Calculated properties

crystal  system  method  remark  result
HF2⁻ attack on a Ge(OH)3-SnH3 cluster representing GeSn with Ge–Sn bond rupture in aqueous medium  3 further explicit waters, etchant at 1 mol/L, associative path  r²SCAN-D4/SMD//B3LYP-D4  this method missed its lab check  free energy of the third intermediate, with the bond cleaved and a new group attached to the centre, with respect to the isolated reactants at 25 °C 64.9 kJ mol⁻¹; G(TS4) − G(separated reactants) at 25 °C (TS4 involving 2 H transfers) 73.5 kJ mol⁻¹; relative free energy of the product complex (PC) at 25 °C, with the sum of the isolated reactants set to zero -2.3 kJ mol⁻¹
CH3C(O)NC_ads on ruthenium (10-15)  -  optB88-vdW//rev-vdW-DF2  the same calculation in rev-vdW-DF2 missed its lab check  reaction energy of formation from gaseous CH4, NH3, H2O and H2 2.50 eV
SiF3–OSi(OH)2F + H2O (aqueous Si–O cleavage, SiO2 cluster model)  3 further explicit waters, in pure water, associative path  PBE0-D3(BJ)/SMD//B3LYP-D4  this method missed its lab check  Gibbs free energy of association of the separated reactants into the reactant complex at 25 °C 5.9 kJ mol⁻¹; Gibbs free energy of the first transition state (Si-O bond formation) relative to the separated reactants at 25 °C 14.9 kJ mol⁻¹; free energy of intermediate 1 (adduct) at 25 °C with respect to the separated reactants -3.2 kJ mol⁻¹; G_rel of the 2nd TS (H transfer, 25 °C, reference: reactants at infinite separation) -0.1 kJ mol⁻¹; ΔG of the second intermediate vs. separated reactants (adduct, 25 °C) -2.2 kJ mol⁻¹; Int3 adduct free energy vs. free reactants (25 °C) 20.0 kJ mol⁻¹
the gas-phase dissociative ionization e⁻ + SnH(OMe)2 → SnH(OMe)⁺ + OCH3 + 2 e⁻  -  PBE0-D3(BJ)//ωB97X-D3(BJ)  not checked against measurements  thermodynamic threshold energy at 0 K 10.15 eV